| Compound | Case | Method | Remark | ΔZPE of the forward barrier for H [eV] | Change in forward barrier height due to zero-point energy, deuterated [eV] | Change in reverse barrier height due to zero-point energy, H case [eV] | Change in reverse barrier height due to zero-point energy, D case [eV] | ZPE correction to the reaction energy (H) [eV] | ΔE_ZPE (reaction, D) [eV] |
|---|---|---|---|---|---|---|---|---|---|
| a Ge dangling bond (backed by two Ge and one O) near the interface of GeO2 on Ge(001) | 0.9 Å into the Ge from interface 1, total charge 0, reaction: Ge-H + H2O → Ge-OH + H2 | r2SCAN meta-GGA | one path at one site in one model; an end point may not be fully relaxed; more than one step, with one saddle converged; the path dips below its start; the products have a lower arrangement; only H's modes are counted; not checked against measurements | -0.180 | -0.127 | -0.068 | -0.048 | -0.112 | -0.079 |
| regular Al-O bond near the interface of Al2O3 on Ga-terminated GaAs(001) | 1.2 Å into the amorphous Al2O3 from interface 1, the upper cation-terminated (001) face of GaAs against Al2O3, total charge 0, reaction: Al-O + H2 → Al-H + H-O | r2SCAN meta-GGA | one path at one site in one model; only H's modes are counted, with one too many at the saddle; not checked against measurements | 0.072 | 0.051 | -0.049 | -0.034 | 0.121 | 0.086 |
| regular Zr-O bond near the a-ZrO2/a-SiO2 interface | 2.1 Å into the amorphous ZrO2 from interface 1, total charge 0, reaction: Zr-O + H2O → Zr-OH + H-O | r2SCAN meta-GGA | one path at one site in one model; the bonds that change differ from those named; an end point may not be fully relaxed; may include a change elsewhere in the stack; more than one step, with one saddle converged; the path dips below its end; only H's modes are counted, with one too many at the saddle; not checked against measurements | -0.008 | -0.006 | 0.003 | 0.002 | -0.010 | -0.007 |
| a Si dangling bond (backed by three Si) near the interface of Al2O3 on Si(001) | 0.5 Å into the Si from interface 2, the lower (001) face of Si against Al2O3, total charge 0, reaction: Si• + H2O → Si-OH + H | r2SCAN meta-GGA | one path at one site in one model; the released atom ends up bonded, not free; the start was held apart, and is no minimum; the path dips below its start; only H's modes are counted; not checked against measurements | -0.237 | -0.168 | -0.131 | -0.092 | -0.106 | -0.075 |
| regular Si-O bond near the interface of Si4O5N2 on Si(001) | 0.7 Å into the Si from interface 1, total charge 0, reaction: Si-O + HF → Si-F + H-O | r2SCAN meta-GGA | one path at one site in one model; only H's modes are counted, with one too many at the saddle; not checked against measurements | -0.095 | -0.067 | -0.116 | -0.082 | 0.021 | 0.015 |
| Si dangling orbital (•Si≡Ge2O) in the near-interface region of HfO2/SiO2 on (001)-oriented Si0.75Ge0.25 strained to the Si lattice | 0.4 Å into the Si0.75Ge0.25 from interface 4, the lower (001) face of Si0.75Ge0.25 against SiO2, total charge -1, reaction: Si-H + H in a bond of the channel → bare Si + H2 | r2SCAN meta-GGA | one path at one site in one model; the bonds that change differ from those named; an end point may not be fully relaxed; the products have a lower arrangement; only H's modes are counted; the same calculation in HSE06 missed its lab check | -0.126 | -0.089 | -0.055 | -0.039 | -0.071 | -0.050 |
| Ge_2O≡Ge dangling bond near the Ge(001)/Al2O3 interface | 0.3 Å into the Ge from interface 2, the lower (001) face of Ge against Al2O3, total charge +1, reaction: Ge-H → bare Ge + H in a nearby bond | r2SCAN meta-GGA | one path at one site in one model; a route with other bond changes is lower; a carrier stays in the bands, so the reacting atoms have another charge; only H's modes are counted; not checked against measurements | -0.078 | -0.056 | -0.054 | -0.038 | -0.024 | -0.017 |
| threefold-coordinated Si with two C and one N neighbours and an unpaired dangling bond, near the nitrided SiO2/4H-SiC(11-20) interface | 0.6 Å into the 4H-SiC from interface 1, total charge 0, reaction: Si• + H2 → Si-H + H | r2SCAN meta-GGA | one path at one site in one model; a doubtful saddle; no saddle lies above both ends; only H's modes are counted; the same calculation in HSE06 missed its lab check | -0.110 | -0.078 | 0.000 | 0.000 | -0.110 | -0.078 |
| trivalent silicon defect bonded to two Si atoms and one O atom near the interface of Al-doped HfO2/SiO2 on Si(001) | 0.5 Å into the Si from interface 1, the upper (001) face of Si against SiO2, total charge 0, reaction: Si• + H2 → Si-H + H | r2SCAN meta-GGA | one path at one site in one model; the end is hardly a minimum; only H's modes are counted; the same calculation in HSE06 missed its lab check | -0.119 | -0.084 | -0.023 | -0.016 | -0.096 | -0.068 |
| dangling bond on an N atom bonded to three Ga, near the Al2O3–Al0.25Ga0.75N(0001) interface | 1.0 Å into the Al0.25Ga0.75N from interface 2, the N face, (000-1), of Al0.25Ga0.75N against Al2O3, total charge 0, reaction: N-H + H′2 → N-H′ + HH′ | r2SCAN meta-GGA | one path at one site in one model; only H's modes are counted, with one too many at the saddle; not checked against measurements | -0.077 | -0.054 | -0.077 | -0.054 | 0.000 | 0.000 |
| a regular Hf-O bond near the interface of monoclinic HfO2(001) on amorphous SiO2 | 0.3 Å into the monoclinic HfO2 from interface 1, total charge 0, reaction: Hf-O + HF → Hf-F + H-O | r2SCAN meta-GGA | one path at one site in one model; the bonds that change differ from those named; only H's modes are counted, with one too many at the saddle; not checked against measurements | -0.124 | -0.088 | -0.138 | -0.098 | 0.014 | 0.010 |
| a regular Si-O bond near the interface of SiO2 on Si0.75Ge0.25(001) strained to Si | 0.8 Å into the amorphous SiO2 from interface 1, total charge 0, reaction: Si-O + H2 → Si-H + H-O | r2SCAN meta-GGA | one path at one site in one model; only H's modes are counted; not checked against measurements | 0.128 | 0.090 | -0.109 | -0.077 | 0.237 | 0.168 |
| N vacancy near the interface of Si3N4 deposited on the polar faces of GaN | 6.0 Å into the GaN from interface 2, the N face, (000-1), of GaN against Si3N4, total charge +2, reaction: H in the N vacancy → the vacancy + H on a nearby anion | r2SCAN meta-GGA | one path at one site in one model; the products have a lower arrangement; only H's modes are counted; not checked against measurements | 0.003 | 0.002 | -0.151 | -0.107 | 0.154 | 0.109 |
| an O vacancy near the interface of amorphous HfO2 on amorphous InGaZnO4 | 5.6 Å into the amorphous HfO2 from interface 2, total charge +1, reaction: H in the O vacancy → the vacancy + H on a nearby anion | r2SCAN meta-GGA | one path at one site in one model; may include a change elsewhere in the stack; only H's modes are counted; not checked against measurements | -0.069 | -0.049 | -0.150 | -0.106 | 0.081 | 0.057 |
| vacant O site near the boundary between non-crystalline HfO2 and non-crystalline InGaZn4O7 | 1.0 Å into the amorphous HfO2 from interface 1, total charge +2, reaction: H in the O vacancy + H on a nearby anion → the vacancy + H2 | r2SCAN meta-GGA | one path at one site in one model; only H's modes are counted; not checked against measurements | -0.104 | -0.073 | -0.041 | -0.029 | -0.062 | -0.044 |
| an N dangling bond (backed by two Si) near the interface of Si3N4 on the polar faces of Al0.25Ga0.75N | 3.3 Å into the amorphous Si3N4 from interface 1, the metal face, (0001), of Al0.25Ga0.75N against Si3N4, total charge 0, reaction: N-H + H′2 → N-H′ + HH′ | r2SCAN meta-GGA | one path at one site in one model; only H's modes are counted; not checked against measurements | 0.004 | 0.003 | 0.005 | 0.003 | -0.001 | -0.001 |
| three-coordinated Si defect (2 × N, 1 × O neighbors) near the interface of Si(001) with Si2N2O | 3.5 Å into the amorphous Si2N2O from interface 1, total charge 0, reaction: Si-H + H2O → Si-OH + H2 | r2SCAN meta-GGA | one path at one site in one model; only H's modes are counted; not checked against measurements | -0.169 | -0.119 | -0.038 | -0.027 | -0.131 | -0.093 |
| vacant O site near the boundary between non-crystalline Al2O3 and non-crystalline In3GaZn2O8 | 1.4 Å into the amorphous Al2O3 from interface 2, total charge +2, reaction: H in the O vacancy + H on a nearby anion → the vacancy + H2 | r2SCAN meta-GGA | one path at one site in one model; the reactants have a lower arrangement; the products have a lower arrangement; only H's modes are counted, with one too many at the saddle; not checked against measurements | -0.107 | -0.076 | 0.017 | 0.012 | -0.124 | -0.088 |
| a Si dangling bond (backed by two Si and one O) near the interface of SiO2 on Si(001) (model 3) | 0.7 Å into the Si from interface 2, total charge 0, reaction: Si• + H2 → Si-H + H | r2SCAN meta-GGA | one path at one site in one model; the released atom ends up bonded, not free; only H's modes are counted; the same calculation in HSE06 missed its lab check | -0.129 | -0.091 | -0.141 | -0.100 | 0.013 | 0.009 |
| near-interface Si dangling bond backed by three Si, HfO2 on Si(001) | 0.6 Å into the Si from interface 1, the upper (001) face of Si against HfO2, total charge +1, reaction: among the atoms of Si-H + H on an anion, a step that breaks Si-H and O-H and forms Si-H and O-H | r2SCAN meta-GGA | one path at one site in one model; a more direct path may be much lower; the end is hardly a minimum; the reactants have a lower arrangement; the end differs between HSE06 and r2SCAN; only H's modes are counted; the same calculation in HSE06 missed its lab check | -0.162 | -0.115 | -0.016 | -0.011 | -0.147 | -0.104 |
| an O vacancy near the interface of amorphous Al2O3 on amorphous InGa3Zn2O8 | 1.7 Å into the amorphous InGa3Zn2O8 from interface 2, total charge +2, reaction: H in the O vacancy + H on a nearby anion → the vacancy + H2 | r2SCAN meta-GGA | one path at one site in one model; may include a change elsewhere in the stack; the reactants have a lower arrangement; only H's modes are counted, with one too many at the saddle; not checked against measurements | 0.005 | 0.004 | 0.107 | 0.075 | -0.101 | -0.072 |
| normal O site near the interface of an amorphous HfO2 film on amorphous InGa3Zn2O8 | 0.2 Å into the amorphous HfO2 from interface 1, total charge +1, reaction: O-H → H on another O, sought towards the channel's middle | r2SCAN meta-GGA | one path at one site in one model; only H's modes are counted; not checked against measurements | -0.137 | -0.097 | -0.142 | -0.100 | 0.005 | 0.004 |
| a regular O atom near the interface of amorphous HfO2 on amorphous In2O3 | 2.6 Å into the amorphous In2O3 from interface 2, total charge +1, reaction: O-H → H on another O, sought towards the channel's middle | r2SCAN meta-GGA | one path at one site in one model; the end differs between HSE06 and r2SCAN; only H's modes are counted; not checked against measurements | -0.140 | -0.099 | -0.142 | -0.100 | 0.002 | 0.001 |
| Ge-centred dangling bond with Si₂Ge back-bonds near the SiO2/Si0.25Ge0.75(001) interface with Si0.25Ge0.75 at its own relaxed lattice constant | 1.4 Å into the Si0.25Ge0.75 from interface 1, total charge 0, reaction: Ge• + HF → Ge-F + H | r2SCAN meta-GGA | one path at one site in one model; the released atom ends up bonded, not free; only H's modes are counted; not checked against measurements | -0.196 | -0.139 | -0.102 | -0.072 | -0.094 | -0.066 |